DFT results

LiKSO₄ (I-4) was studied in SevenNet-l3i5 (machine-learned potential), where its heat of formation equals -1.89 eV atom⁻¹.

Within BLYP, Si₄GeSn₃ (P-43m) is found to have a heat of formation of 0.16 eV atom⁻¹.

NbCu3 (P4/nmm) was studied in GGA-PBEsol, where its heat of formation equals 0.04 eV atom⁻¹.

Ag₂Ga₅Al (I4/mmm) was studied in MACE-MPA-0 (machine-learned potential), where its heat of formation equals 0.04 eV atom⁻¹.

Within MACE-MPA-0 (machine-learned potential), AuCuZn (P3m1) is found to have a heat of formation of -0.11 eV atom⁻¹.

Within HSE, ZrSnO₄ (Pc) is found to have a heat of formation of -2.60 eV atom⁻¹.

HfInSeS (R3m) was studied in MACE-MPA-0 (machine-learned potential), where its heat of formation equals -1.04 eV atom⁻¹.

Within OFR2, Nb4CN (I-4m2) (remark: doubtful: it includes the strain energy of another functional's geometry) is found to have a heat of formation of -0.72 eV atom⁻¹.